Calculated properties

Task: estimate the PBEsol+DMFT result for a neutral carbon vacancy (V_C) (next to 2 Cr and 4 Ti) in CrTi5C2N4 (space group P1) (24 atoms per supercell).
Answer: maximum dynamically screened moment of a d shell in the paramagnetic state 1.936 μ_B and largest instantaneous d-electron local moment 2.597 μ_B

Q: What does MACE-MPA-0 (machine-learned potential) give for FeRh4 (space group I4/mmm) (remark: not the ground state)?
A: The V/N is 13.9 Å3/atom.

Task: estimate the DFT-HSE06 result for mercury on the gallium site (Hg_Ga) (site 2 of 3) in Ga5In2Sb7 (space group I-4m2) (1/10 substitution) (remark: doubtful).
Answer: cell spin magnetic moment 0.000 μ_B and largest local magnetic moment (spin contribution) 0.000 μ_B

Q: What does DFT-r2SCAN give for a neutral silver vacancy (V_Ag) in AgAu5 (space group Amm2) (36-atom supercell, Ag-rich conditions)?
A: The ΔEf is 0.75 eV.

Task: estimate the MS-PBEl result for neutral iron on the phosphorus site (Fe_P) in Fe2ScCP (space group Cmcm) (30-atom supercell, elemental reference states) (remark: doubtful: it includes the strain energy of another functional's geometry).
Answer: ΔEf 3.42 eV

Q: What does DFT-r2SCAN give for the (0001) face of D019 InNi3 (slab thickness = 10.4 Å)?
A: The net magnetization is 0.31 μB per atom.

Q: What does DFT-HSE06 give for the (010) surface of Sc4HfN5 (space group Immm) (8.9 Å film) (remark: doubtful)?
A: The E_vac − EF is 2.06 eV.

Q: What does r2SCAN+SOC give for the (001) face of In2PdZr (space group Cmcm) (slab thickness = 6.9 Å)?
A: The E_vac − EF is 4.10 eV.

Task: estimate the DFT-HSE06 result for the (100) surface of TaAsTe (space group Immm) (7.1 Å film).
Answer: density of states N(E) averaged over approximately EF ± 0.2 eV 0.500 states/eV per atom

Task: estimate the DFT (LDA) result for the (100) surface of BaIr2BAs (space group I4mm) (9.9 Å film).
Answer: E_vac − EF 3.92 eV

Task: estimate the r2SCAN+SOC result for the (101) face of La4Ba (space group I4/mmm) (slab thickness = 7.3 Å) (remark: doubtful: it includes the strain energy of another functional's geometry).
Answer: specific surface energy 0.68 J/m2

Q: What does DFT-PBEsol give for PbCs2F6 (space group P-3m1)?
A: The lowest ω_opt(Γ) (< 0 if imaginary) is 51.31 cm-1.